Simulation summary

1. ZnCdGe$_{2}$P$_{4}$ (I-4), Tm-for-Cd substitution, in the growth that favours it most: r2SCAN with HSE06 band edges formation energy in the +1 charge state with the Fermi level at the valence band maximum 1.06 eV, formation energy in the 0 charge state with the Fermi level at the valence band maximum 2.75 eV, formation energy in the -1 charge state with the Fermi level at the valence band maximum 4.69 eV, formation energy in the -2 charge state with the Fermi level at the valence band maximum 6.71 eV, formation energy in the -3 charge state with the Fermi level at the valence band maximum 8.80 eV